| Compound | Symmetry | System | Method | Calculated widest gap in the density of states around EF [eV] | Calculated occupied-unoccupied gap [eV] |
|---|---|---|---|---|---|
| Mg2Cd5STe6 | Cm | Mg(Cd)× center (site 1 of 5), 28-atom cell | GW (G₀W₀@PBEsol) | 1.633 | 1.633 |
| In2Al4As3Sb3 | Cm | Ga(Al) center (site 1 of 4), 12.5% Ga | DFT-PBEsol | 0.251 | 0.251 |